First-principles data

Calculations on Sc3Zn5 (I4/mmm) with DFT-r2SCAN yield a volume per atom of 17.0 A^3/atom.

Calculations on CaRhIr2Al4 (R-3m) with DFT-r2SCAN yield a volume per atom of 16.7 A^3/atom.

With DFT-r2SCAN, we obtain for Ti6Pt5Cu (C2/m) a volume per atom of 15.2 A^3/atom.

With r2SCAN+U, we obtain for Na3MnCl6 (P21/c) a volume per atom of 22.8 A^3/atom.

Calculations on K2LiIF6 (P-1) with DFT-r2SCAN yield a volume per atom of 17.5 A^3/atom.

With r2SCAN+rVV10, we obtain for Pu3ICl7 (P3m1) a volume per atom of 35.3 A^3/atom.

With DFT-r2SCAN, we obtain for Ca5MnP4 (Cm) a volume per atom of 24.6 A^3/atom.

With r2SCAN+rVV10, we obtain for Rb4Ag2BiAs (Amm2) a volume per atom of 35.3 A^3/atom.

Calculations on LaCeAsO2 (I4mm) with DFT-r2SCAN yield a volume per atom of 19.3 A^3/atom.

Calculations on Sr2HfMoO6 (P21/c) with r2SCAN+U yield a volume per atom of 13.3 A^3/atom.

With DFT-r2SCAN, we obtain for Sr2Au3Ga (Fmmm) a volume per atom of 25.4 A^3/atom.

Calculations on Sr12MgAg5 (Immm) with DFT-r2SCAN yield a volume per atom of 39.4 A^3/atom.